Formula; Method; Remark; Result
the gas-phase reaction BF2Cl → BF2 + Cl; a collision-limit estimate on CCSD(T)//PBE0-D3(BJ); not checked against measurements; "upper-limit estimate of log10(k_∞ / s⁻¹) at T = 200 °C -38.7; upper-limit estimate of log10(k_∞ / s⁻¹) at T = 300 °C -29.0; upper-limit estimate of log10(k_∞ / s⁻¹) at T = 400 °C -22.2"
gas-phase reaction HfCl3(OEt) → HfCl2(OEt) + Cl; a collision-limit estimate on ωB97M-V//PBE0-D3(BJ); not checked against measurements; "upper-limit estimate of log10(k_∞ / s⁻¹) at T = 200 °C -38.9; upper-limit estimate of log10(k_∞ / s⁻¹) at T = 300 °C -29.1; upper-limit estimate of log10(k_∞ / s⁻¹) at T = 400 °C -22.2"
gas-phase reaction Hf(NMe2)(OH)3 → Hf(NMe2)(OH)2 + OH; a collision-limit estimate on CCSD(T)//PBE0-D3(BJ); not checked against measurements; "upper-limit estimate of log10(k_∞ / s⁻¹) at T = 200 °C -42.9; upper-limit estimate of log10(k_∞ / s⁻¹) at T = 300 °C -32.5; upper-limit estimate of log10(k_∞ / s⁻¹) at T = 400 °C -25.2"
gas-phase reaction Hf(NEtMe)(OMe)3 → Hf(NEtMe)(OMe)2 + OMe; a collision-limit estimate on r²SCAN-D4//PBE0-D3(BJ); not checked against measurements; "upper-limit estimate of log10(k_∞ / s⁻¹) at T = 200 °C -31.9; upper-limit estimate of log10(k_∞ / s⁻¹) at T = 300 °C -23.0; upper-limit estimate of log10(k_∞ / s⁻¹) at T = 400 °C -16.8"
gas-phase reaction Se(SH)2 → Se(SH) + SH; a collision-limit estimate on ωB97M-V//PBE0-D3(BJ); not checked against measurements; "upper-limit estimate of log10(k_∞ / s⁻¹) at T = 200 °C -5.9; upper-limit estimate of log10(k_∞ / s⁻¹) at T = 300 °C -1.8; upper-limit estimate of log10(k_∞ / s⁻¹) at T = 400 °C 1.0"
gas-phase reaction TiF(OMe)3 → TiF(OMe)2 + OMe; a collision-limit estimate on ωB97M-V//PBE0-D3(BJ); "not checked against measurements; unsure, as CCSD(T) disagrees"; "upper-limit estimate of log10(k_∞ / s⁻¹) at T = 200 °C -21.6; upper-limit estimate of log10(k_∞ / s⁻¹) at T = 300 °C -14.3; upper-limit estimate of log10(k_∞ / s⁻¹) at T = 400 °C -9.2"
gas-phase reaction WF6(NHMe2) → WF6 + HNMe2; a collision-limit estimate on r²SCAN-D4//PBE0-D3(BJ); not checked against measurements; "upper-limit estimate of log10(k_∞ / s⁻¹) at T = 200 °C 11.7; upper-limit estimate of log10(k_∞ / s⁻¹) at T = 300 °C 13.0"
gas-phase reaction InH2Br → InH2 + Br; a collision-limit estimate on PBE0-D3(BJ); not checked against measurements; "upper-limit estimate of log10(k_∞ / s⁻¹) at T = 200 °C -23.2; upper-limit estimate of log10(k_∞ / s⁻¹) at T = 300 °C -16.4; upper-limit estimate of log10(k_∞ / s⁻¹) at T = 400 °C -11.6"